Calculated properties

Compound & Symmetry & System & Method & Result \\
\hline
Ta4N5 & I4/m & (100) surface, 6.8 Å film & r2SCAN & density of states within about 0.2 eV of the Fermi level 0.231 states/eV per atom \\
Y3IrAg2 & #164 & - & PBEsol & bulk modulus 96 GPa \\
Ruddlesden-Popper Ba2ZrO4 & - & iridium-on-zirconium substitution (Ir_{Zr}), 1 in 5 & PET-OMat-S+D3(BJ) (machine-learned potential) & substitution energy 8.25 eV \\
InBiS2 & C2/m & (010) surface, 9.3 Å film & LDA & calculated band gap 0.00 eV \\